Simulation summary

hydroxylated β-Ga2O3(010), with 5.8 terminal OH and 5.8 bridging OH per nm², reaction O-H* + Ga(NEt2)3 → O-Ga(NEt2)2* + HNEt2 (first ligand exchange), 1.37 nm² cell
functional: HSE06-D3(BJ)//r2SCAN+rVV10
remark: r2SCAN+rVV10 missed its lab check on barriers
activation energy from the adsorbed state: 0.18 eV
transition-state energy relative to the separated reactants: -1.61 eV
reverse activation energy from the adsorbed products: 0.03 eV

β-Si3N4(0001) with 6.0 NH2 and 6.0 NH per nm², reaction NH2* + aniline → NHPh* + NH3 (surface group's replacement), 1.50 nm² cell
functional: r2SCAN+rVV10
remark: not checked against measurements
activation energy from the adsorbed state: 2.09 eV
transition-state energy relative to the separated reactants: 1.49 eV
reverse activation energy relative to the adsorbed products: 1.60 eV
maximum rise in energy from any state to a later one on the full reaction and desorption profile: 2.09 eV

low-cristobalite SiO2(101) with 4.9 single silanol groups per square nanometre, reaction O-BMe2* + O3 → O-BMe(OOOMe)* (oxidant's insertion; following O-H* + BMe3 → O-BMe2* + CH4; the grafted B is bonded to one O of the surface), 1.63 nm² cell
functional: HSE06-D3(BJ)//r2SCAN+rVV10
remark: not checked against measurements; a barrierless path may exist; a lower path may exist; one determinant describes ozone poorly; other bonds change too
activation energy from the adsorbed state: 0.27 eV
transition-state energy relative to the separated reactants: 0.08 eV
energy barrier of the reverse step: 3.30 eV
overall energy barrier (largest rise from any state to a later one): 0.27 eV

Ge(110), with one H on each top Ge atom, etch step (*Ge)(*GeH)2GeH + HF(g) + H2O(g) → (*GeH)2GeHF + *GeH + H2O(g) (HF breaking the Ge-Ge back bond, with H2O as the proton's relay), 1.36 nm² cell
functional: HSE06-D3(BJ)//r2SCAN+rVV10
remark: r2SCAN+rVV10 missed its lab check on barriers
activation energy from the adsorbed state: 1.83 eV
transition-state energy relative to the separated reactants: 1.18 eV
reverse activation energy relative to the adsorbed products: 0.86 eV
largest forward energy span between any two states of the reaction profile, including desorption: 1.83 eV